Compound & Space group & System & Theory & Defect formation energy [eV] \\
\hline
InSiSe3 & R-3 & neutral Se vacancy, Se-rich & HSE06+D3 & 2.64 \\
YFeGa & Imma & neutral Vac_Y, in the yttrium-rich limit & DFT (r2SCAN) & 2.03 \\
MnFe3Al2 & Cmmm & neutral Mn vacancy, Mn-rich & DFT (r2SCAN) & 1.69 \\
Y4CuTe3 & Cmcm & neutral Vac_Cu, in the copper-rich limit & DFT (r2SCAN) & 1.24 \\
Bi2In2Se5 & P-3m1 & neutral In vacancy, In-rich & r2SCAN+rVV10 & 2.22 \\
chalcopyrite LiGaTe2 & I-42d & neutral Ga vacancy, Ga-rich & r2SCAN+rVV10 & 3.19 \\
monoclinic molybdenum dioxide & P2_1/c & neutral Vac_Mo, in the molybdenum-rich limit & DFT (r2SCAN) & 3.83 \\
hafnium germanate (HfGeO4) & I4_1/a & neutral Vac_O, in the oxygen-rich limit & DFT (r2SCAN) & 4.49 \\
CrV3O6 & P1 & neutral Va_V, in the vanadium-rich limit & r2SCAN+U & 3.95 \\
Fe2Pd3 & Cmcm & neutral Vac_Fe, in the iron-rich limit & DFT (r2SCAN) & 1.24 \\
Ag2CuSbTe4 & I-42m & neutral Te vacancy, Te-rich & r2SCAN+rVV10 & 0.43 \\
CsCl-type LuZn & - & neutral Vac_Zn, in the zinc-rich limit & DFT (r2SCAN) & 1.60 \\
distorted infinite-layer CaFeO2 & - & neutral Vac_Fe, in the iron-rich limit & r2SCAN+U & 2.81 \\
ScIrO4 & P21/c & neutral O vacancy, O-rich & DFT (r2SCAN) & 2.94 \\
AgAl3As2Te2 & P-4m2 & neutral Vac_Al, in the aluminum-rich limit & DFT (r2SCAN) & 2.90 \\
Fe3Ni4Ga & P4/mmm & neutral Vac_Fe, in the iron-rich limit & DFT (r2SCAN) & 0.75 \\